Calculated properties

- zincblende beryllium sulfide (F4̄3m, #216), Bi_Be center, doped with 6.25% bismuth: PBEsol (remark: doubtful: the moment doesn't fit the electron count, so bands are partly filled on this k-mesh) net magnetic moment of the simulation cell (spin only) 0.778 μ_B, maximum site-projected spin moment 0.110 μ_B
- rhombohedral InNi₂O₆Ta (R3, #146), N_O center (site 1 of 2), substituted fraction x = 1/24: PBEsol net magnetic moment of the simulation cell (spin only) 1 μ_B, maximum site-projected spin moment 1.407 μ_B
- trigonal As₂Sn₂Te₅ (P3̄m1, #164), Cl_Te center (next to 3 As and 3 Sn), substituted fraction x = 1/20: rVV10 (remark: doubtful) net magnetic moment of the simulation cell (spin only) 0.385 μ_B, maximum site-projected spin moment 0.031 μ_B
- Na2CoS2 (Ibam), As substituting for S, 1 in 12: HISS net magnetic moment of the simulation cell (spin only) 17 μ_B, maximum site-projected spin moment 2.507 μ_B
- trigonal Ba₃MnO₉Ti₂ (P3̄m1, #164), Mn_Ti⁰ center, periodic cell with 45 atoms: HSE06 net magnetic moment of the simulation cell (spin only) 12 μ_B, maximum site-projected spin moment 2.715 μ_B
- InAl2N3 (R3), neutral Al vacancy (site 2 of 2), 24-atom cell: r²SCAN net magnetic moment of the simulation cell (spin only) 3 μ_B, maximum site-projected spin moment 0.625 μ_B
- orthorhombic Al₄GeO₁₀Ti (Amm2, #38), Ti_Al⁰ center (site 2 of 2), periodic cell with 48 atoms: PBEsol net magnetic moment of the simulation cell (spin only) 1 μ_B, maximum site-projected spin moment 0.365 μ_B
- monoclinic Al₂As₅Ga₆P₃ (Pm, #6), V_As⁰ center (site 2 of 5), periodic cell with 32 atoms: PBEsol+D3 (remark: doubtful) net magnetic moment of the simulation cell (spin only) 0.478 μ_B, maximum site-projected spin moment 0.143 μ_B
- cubic Cl₆KV (F4̄3m, #216), v_V⁰ center, periodic cell with 32 atoms: HSE12s net magnetic moment of the simulation cell (spin only) 1 μ_B, maximum site-projected spin moment 1.028 μ_B
- triclinic BiCuMo₂O₈ (P1, #1), Bi_Mo⁰ center (5-fold site), periodic cell with 36 atoms: r²SCAN (remark: doubtful) net magnetic moment of the simulation cell (spin only) 1 μ_B
- β-yttrium pyrosilicate, Mn_Si center, substituted fraction x = 1/6: r2SCAN-L net magnetic moment of the simulation cell (spin only) 3 μ_B, maximum site-projected spin moment 2.500 μ_B
- In6GaP4As3 (Cm), neutral As vacancy (next to 1 Ga and 3 In), 42-atom cell: LDA (remark: doubtful: the moment doesn't fit the electron count, so bands are partly filled on this k-mesh) net magnetic moment of the simulation cell (spin only) 0.648 μ_B, maximum site-projected spin moment 0.132 μ_B
- CsCl-type CoTi, Bi_Co center, substituted fraction x = 1/16: r²SCAN (remark: doubtful: two programs disagree under PBEsol) net magnetic moment of the simulation cell (spin only) 15.91 μ_B
- monoclinic Bi₂O₁₀Se₃ (C2/c, #15), As_Se center (3-fold site), substituted fraction x = 1/6: AM05 net magnetic moment of the simulation cell (spin only) 1 μ_B, maximum site-projected spin moment 0.246 μ_B
- MgHgS2 (Cm), Cu substituting for Mg (site 2 of 2), 1 in 8: PBEsol (remark: doubtful: the moment doesn't fit the electron count, so bands are partly filled on this k-mesh) net magnetic moment of the simulation cell (spin only) 0.776 μ_B, maximum site-projected spin moment 0.244 μ_B
- TaVO5 (Pnma), Al substituting for V, 1 in 4: r²SCAN (remark: doubtful) net magnetic moment of the simulation cell (spin only) 2 μ_B